Calculated properties

Calculations on the open step along [11-2] on the (111) surface of Pt (Fm-3m) (unreconstructed, one layer high, from the vicinal (132) surface with terraces 5.5 Å wide) with DFT (PBEsol) (remark: such dipoles came out smaller than the few measured ones) yield a step-induced dipole moment μ per edge repeat (μ > 0 lowers the work function) of 0.255 D.
Calculations on the [0001] step on the (10-10) surface of Co (P63/mmc, #194) ((6-1-50) vicinal slab, no reconstruction, step height 1 layer, terrace width 13.5 Å, short first interlayer spacing on the terrace, second-lowest-energy step-edge termination (PBEsol), minimum coordination number 5 at Co) with LDA on rescaled PBEsol geometries (remark: such dipoles came out smaller than the few measured ones) yield a step-induced dipole moment μ per edge repeat (μ > 0 lowers the work function) of 0.334 D.